Computed values

crystal	symmetry	theory	remark	calculated exciton binding energy included in the optical gap [eV]
wurtzite gallium nitride	P63mc	the Wannier-Mott model (on r2SCAN's masses and permittivity)	by the Wannier-Mott model	0.06
MgZn2Al3Sb3Te3	P21	the Wannier-Mott model (on r2SCAN's masses and permittivity)	by the Wannier-Mott model	0.02
Ga4Au3NaS8	Pbam	the Wannier-Mott model (on r2SCAN's masses and permittivity)	by the Wannier-Mott model	0.15
SnGa2ZnN4	I-42m	the Wannier-Mott model (on r2SCAN's masses and permittivity)	by the Wannier-Mott model	0.03
Sn2LiKTe3	P63mc	the Wannier-Mott model (on r2SCAN's masses and permittivity)	by the Wannier-Mott model	0.04
Zn7MgTe8	F-43m	the Wannier-Mott model (on r2SCAN's masses and permittivity)	by the Wannier-Mott model	0.02
AlGa2P3	P63mc	the Wannier-Mott model (on r2SCAN's masses and permittivity)	by the Wannier-Mott model	0.02
Zn2GeSiN4	P21	the Wannier-Mott model (on r2SCAN's masses and permittivity)	by the Wannier-Mott model	0.10
rubidium auride	Pm-3m	the Wannier-Mott model (on r2SCAN's masses and permittivity)	by the Wannier-Mott model	0.05
Zn2AsN3	Imm2	the Wannier-Mott model (on r2SCAN's masses and permittivity)	by the Wannier-Mott model	0.04
NbTa3Tl2O11	C2/c	the Wannier-Mott model (on r2SCAN's masses and permittivity)	by the Wannier-Mott model	0.18